triclinic Ag8HgCdIn7AsTe7S7 (space group P1, no. 1), spin polarisation off | HSEsol | calculated E_g 1.19 eV
triclinic YbHf6O10N2 (space group P1, no. 1) | DFT-r2SCAN | shear modulus 87 GPa | Young's modulus E 227 GPa
trigonal Ra3(AsO4)2 (space group P-3, no. 147) | DFT-r2SCAN | D_calc 5.42 g/cm³ | energy relative to competing phases 146 meV atom⁻¹ | cohesion energy 4.84 eV/atom
monoclinic K7Na8MoC16 (space group Pm, no. 6) | DFT-r2SCAN | energy relative to competing phases 264 meV atom⁻¹